Simulation summary

Formula; System; Functional; Remark; Result
V_O + F near the interface of a-HfO2 on a-InGa3Zn2O8; 5.8 Å deep in a-HfO2, measured from interface 1; DFT (r2SCAN); "one site in one model; a lower structure may be missing; not checked against measurements"; "defect passivation energy, F2 molecule reference, mid-gap Fermi level of amorphous InGa3Zn2O8 (negative = energy released) -3.38 eV; ΔE_pass for HF → passivated defect + 1/2 H2, EF at midgap of a-InGa3Zn2O8 (negative = exothermic) -0.56 eV"
Al_Ga with added F near the a-Al2O3/a-InGaZnO4 interface; 0.4 Å deep in a-InGaZnO4, measured from interface 1; hybrid DFT (HSE06); "one site in one model; includes a wider rearrangement of the stack; not checked against measurements"; "defect passivation energy, F2 molecule reference, mid-gap Fermi level of amorphous InGaZnO4 (negative = energy released) -2.72 eV; ΔE_pass for HF → passivated defect + 1/2 H2, EF at midgap of a-InGaZnO4 (negative = exothermic) 0.19 eV"
an O vacancy with added 2 F near the interface of amorphous Al2O3 on bixbyite In2O3(001); 4.7 Å into the bixbyite In2O3 from interface 1; HISS; "one site in one model; not checked against measurements"; "passivation reaction energy Er w.r.t. molecular F2, with the Fermi level midway between the VBM and CBM of In2O3 in the bixbyite structure (negative values exothermic) -5.41 eV; passivation reaction energy (negative if exothermic) from 2 HF, releasing H2 (Fermi level at mid-gap of bixbyite In2O3) 0.67 eV"
an O vacancy with added 2 F near the interface of amorphous Al2O3 on amorphous InGaZn4O7; 1.9 Å into the amorphous Al2O3 from interface 1; hybrid DFT (HSE06); "one site in one model; a lower structure may be missing; not checked against measurements"; "defect passivation energy, F2 molecule reference, mid-gap Fermi level of amorphous InGaZn4O7 (negative = energy released) -4.95 eV; energy of the passivation reaction with 2 HF that releases H2 (negative = exothermic), EF at midgap of amorphous InGaZn4O7 0.86 eV"